an adatom of Pt on free-standing monolayer 1T-SnSe2 by rev-vdW-DF2 → favoured charge state q for E<sub>F</sub> in the middle of the gap 0.00 e